Simulation summary

LuPd2Si2 (I4/mmm), Cu substituting for Pd, 1 in 10
functional: r2SCAN+SOC
density of states within about 0.4 eV of the Fermi level: 0.425 states/eV per atom

TaIr5 (Cmmm)
functional: LDA
density of states within about 0.4 eV of the Fermi level: 0.699 states/eV per atom

NpN (#225), substitutional Hf impurity at the Np site, 1 in 16
functional: LDA
density of states within about 0.4 eV of the Fermi level: 1.933 states/eV per atom
spin polarisation near the Fermi level: 65.55 %
net spin moment of the cell: 38.4 μB
largest spin moment on one atom: 2.282 μB

Al3FeBa (#221), substitutional Cu impurity at the Fe site, 1 in 7
functional: HSE06
density of states within about 0.4 eV of the Fermi level: 0.308 states/eV per atom

Al3Ga2Ba3 (#194)
functional: HSE06
density of states within about 0.4 eV of the Fermi level: 0.345 states/eV per atom

ordered SrSi0.5Ge0.5S3 (#225)
functional: LDA
density of states within about 0.4 eV of the Fermi level: 0.483 states/eV per atom

ReWMo3S9Te (#8)
functional: rVV10
density of states within about 0.4 eV of the Fermi level: 0.470 states/eV per atom
spin polarisation near the Fermi level: 5.37 %
largest spin moment on one atom: 0.296 μB
energy of mixing from Mo4ReS9Te and W4ReS9Te in the Cm structure: -4.048 meV/atom

Si7C5 (#6), neutral interstitial Li, 24-atom cell
functional: PBEsol
density of states within about 0.4 eV of the Fermi level: 0.152 states/eV per atom

Ca3Pd9B2Ge (P-3m1), Ga substituting for B, 1 in 4
functional: PBEsol
density of states within about 0.4 eV of the Fermi level: 0.320 states/eV per atom

InNb (#139), substitutional Ga impurity at the In site, 1 in 12
functional: r²SCAN
remark: doubtful: the cells may differ in a second way, such as a distortion that only some of them made, so their differences needn't come from the stated change
density of states within about 0.4 eV of the Fermi level: 0.569 states/eV per atom

ordered FeGa0.5Al0.5 (#225), neutral Ga vacancy, 32-atom cell
functional: AM05
density of states within about 0.4 eV of the Fermi level: 1.043 states/eV per atom
spin polarisation near the Fermi level: -32.65 %
largest spin moment on one atom: 1.707 μB

ZnAgHf (#189), neutral Ag vacancy (next to 2 Ag, 6 Hf and 3 Zn), 27-atom cell
functional: r²SCAN
density of states within about 0.4 eV of the Fermi level: 0.636 states/eV per atom

Zr2AgS4 (I41/amd)
functional: optB88-vdW
density of states within about 0.4 eV of the Fermi level: 0.411 states/eV per atom

Al2CuTi (#8), substitutional W impurity at the Ti site, 1 in 9
functional: PBEsol
density of states within about 0.4 eV of the Fermi level: 0.629 states/eV per atom

PdRuYSi2 (#119), neutral interstitial H, 25-atom cell
functional: r²SCAN
density of states within about 0.4 eV of the Fermi level: 0.403 states/eV per atom

BiInMg (#62), neutral In antisite on the Bi site, 24-atom cell
functional: HSE06
density of states within about 0.4 eV of the Fermi level: 0.283 states/eV per atom

Pd6AuZn (P4/mmm), neutral Pd vacancy (next to 2 Au, 8 Pd and 2 Zn), 32-atom cell
functional: r²SCAN
density of states within about 0.4 eV of the Fermi level: 0.871 states/eV per atom

Zn5NiPd (#123), neutral Ni antisite on the Zn site (14-fold site), 28-atom cell
functional: r²SCAN
density of states within about 0.4 eV of the Fermi level: 0.360 states/eV per atom

Al4Pd3Ir (#146), substitutional Pt impurity at the Ir site, 1 in 4
functional: r2SCAN+SOC
density of states within about 0.4 eV of the Fermi level: 0.343 states/eV per atom

Cu3Au-type Ir3Ta, substitutional Bi impurity at the Ta site, 1 in 8
functional: HISS
density of states within about 0.4 eV of the Fermi level: 0.201 states/eV per atom

WY3O7 (#20), substitutional S impurity at the O site (site 2 of 5), 1 in 28
functional: HSEsol
density of states within about 0.4 eV of the Fermi level: 0.002 states/eV per atom

Pd3In (Pm-3m), Sc substituting for Pd, 1 in 24
functional: r²SCAN
density of states within about 0.4 eV of the Fermi level: 0.487 states/eV per atom

Hf3BSe3 (#11)
functional: HSE06
density of states within about 0.4 eV of the Fermi level: 0.189 states/eV per atom

ordered TiPtS1.5Se2.5 (#6), substitutional Cl impurity at the S site (site 3 of 3), 16.7% Cl
functional: HSE06+D3(BJ)
density of states within about 0.4 eV of the Fermi level: 0.269 states/eV per atom

Zr5Pb3 (P63/mcm), Sc substituting for Zr (8-fold site), 1 in 20
functional: HSE06
density of states within about 0.4 eV of the Fermi level: 0.482 states/eV per atom

Mo3NbN4 (#156), substitutional W impurity at the Nb site (site 1 of 2), 25% W
functional: r²SCAN
density of states within about 0.4 eV of the Fermi level: 0.353 states/eV per atom

NiCu3Ca2As4 (#115)
functional: PBEsol
density of states within about 0.4 eV of the Fermi level: 0.377 states/eV per atom

CuNi (#166), substitutional Co impurity at the Ni site (next to 3 Cu and 9 Ni), 25% Co
functional: r²SCAN
density of states within about 0.4 eV of the Fermi level: 0.750 states/eV per atom
spin polarisation near the Fermi level: -51.90 %
net spin moment of the cell: 3.277 μB
largest spin moment on one atom: 1.978 μB

Ni2Pt3Co4Fe3 (#6), substitutional Al impurity at the Ni site (13-fold site), 1 in 6
functional: r²SCAN
density of states within about 0.4 eV of the Fermi level: 0.642 states/eV per atom
spin polarisation near the Fermi level: -59.68 %
net spin moment of the cell: 56 μB
largest spin moment on one atom: 3.110 μB

LaZnIn (P63mc)
functional: vdW-DF2
density of states within about 0.4 eV of the Fermi level: 0.374 states/eV per atom

ordered TiMoSe0.5Te3.5 (#156), substitutional P impurity at the Te site (site 2 of 7), 1 in 21
functional: HISS
density of states within about 0.4 eV of the Fermi level: 0.154 states/eV per atom

IrRh2Al8 (P1), neutral Rh-on-Al antisite (site 8 of 8), 33-atom cell
functional: MN15-L
density of states within about 0.4 eV of the Fermi level: 0.333 states/eV per atom